r2SCAN meta-GGA gives self-diffusion along the boundary of an hcp Ru (10-11)[1-210] symmetric tilt bicrystal (remark: this method missed its lab check; may depend on the cell's width) a Ru SIA migration energy along [10-1-2] of 1.02 eV.